Computed values

| crystal | space group | case | theory | remark | result |
|---|---|---|---|---|---|
| ZrSi2O6 | C222 | constrained to the GeSi2O6 lattice | HSE06@PBE | - | computed band gap 6.23 eV |
| Pb2Hg3SeTe4 | Imm2 | - | PET-MAD-S 1.6 (machine-learned potential) | - | volume per atom 37.3 Å³ per atom |
| ordered ZnSe0.6Te0.4 | Imm2 | +2% [001] uniaxial strain, lateral dimensions fixed | GGA-PBEsol | - | computed minimum vertical band gap 0.697 eV |
| SnGeF8 | C2/m | - | PBE+D3(BJ) | doubtful | volume per atom 13.1 Å³ per atom |